HSE06 on r²SCAN geometries gives an In atom (neighbours O at 1.98, 2.05, 2.11 and 2.20 Å; nearest metal Zn at 3.26 Å; 2.74 Å from the defect) at interstitial H (charge 0; as H on metal; nearest metals Zn at 1.8 Å, In at 2.7 Å, In at 3.0 Å, Zn at 3.4 Å and Zn at 3.5 Å) in low-density a-InGaZnO$_4$ model with ρ = 5.24 g·cm⁻³ (remark: a learned potential made the glass; this form is never the stable one in HSE06) a s-projected atomic spin population (PAW sphere) of -0.003 electrons, a n$_p$↑ − n$_p$↓ within the atomic PAW sphere of -0.003 electrons and an on-site d spin population (PAW sphere) of 0.000 electrons.